Calculated properties

Q: What does PBEsol give for the (0001) Sc4Ir3 surface (R-3m, rhombohedral) (7.3 Å thin film)?
A: The surface energy is 1.17 J/m².